Simulation summary

Mg1 S3 Zn2 (Cmc21) was studied in r2SCAN (remark: signs depend on the cell's orientation), where its r33 (electronic contribution) equals 1.04 pm/V, its r42 (electronic contribution) equals -0.47 pm/V, its r23 (electronic contribution) equals -0.48 pm/V, its r51 (electronic contribution) equals -0.43 pm/V and its r13 (electronic contribution) equals -0.44 pm/V.

Within r2SCAN, C3 Y4 (I-43d) is found to have a mean phonon frequency ⟨ω⟩ for Y atoms of 165 cm⁻¹ and a mean phonon frequency ⟨ω⟩ for C atoms of 394 cm⁻¹.